Computed values

Compound	System	Method	Remark	Initial-state O 1s binding energy relative to the average for oxygen in the defect-free film [eV]	Initial-state O 1s core-level binding energy shift relative to the same atom in the defect-free structure [eV]
amorphous In-Zn oxide (In:Zn = 1:3)	O atom (bonded to 1 In and 2 Zn; 1.83 Å from the defect) at interstitial H (charge +1; as a hydroxyl; nearest metals Zn at 2.3 Å, In at 2.7 Å, Zn at 2.7 Å, Zn at 2.8 Å and In at 2.8 Å)	r2SCAN	not checked against measurements; a learned potential made the glass; without the cell's charged background, about 0.2 eV higher per unit of positive charge; with the core hole its sign may differ	0.14	0.32
amorphous In-Zn-O with In:Zn = 5:1	O atom (bonded to 3 In and 1 Zn; 3.14 Å from the defect) at an O vacancy (charge 0; the missing O was bonded to 1 In and 2 Zn; nearest metals In at 1.7 Å, Zn at 1.7 Å, Zn at 2.6 Å, In at 3.5 Å and In at 3.6 Å)	r2SCAN	not checked against measurements; a learned potential made the glass; with the core hole its sign may differ	0.18	-0.09
amorphous 2:1:1 indium-gallium-zinc oxide	O atom (bonded to 2 In and 2 Ga; to 2 In and 1 Ga without the defect; 3.00 Å from the defect) at an O vacancy holding one H (charge -1; as H on metal; the missing O was bonded to 2 Ga and 1 Zn; nearest metals Ga at 1.7 Å, Ga at 1.9 Å, Zn at 2.4 Å, Ga at 2.6 Å and Ga at 3.7 Å)	r2SCAN	not checked against measurements; a learned potential made the glass; the structure isn't a minimum in HSE06; metals trap two of the electrons, and in HSE06 such forms are almost never as stable as charge +1; without the cell's charged background, about 0.2 eV higher per unit of positive charge; with the core hole its sign may differ	-0.17	0.15
In$_2$O$_3$ in the amorphous state	O atom (bonded to 3 In; 3.71 Å from the defect) at interstitial H (charge -1; as a hydroxyl; nearest metals In at 2.6 Å, In at 2.7 Å, In at 2.8 Å, In at 2.9 Å and In at 3.0 Å)	r2SCAN	not checked against measurements; a learned potential made the glass; metals trap two of the electrons, and in HSE06 such forms are almost never as stable as charge +1; includes a lasting rearrangement of the glass; without the cell's charged background, about 0.2 eV higher per unit of positive charge; with the core hole its sign may differ	-0.64	-0.38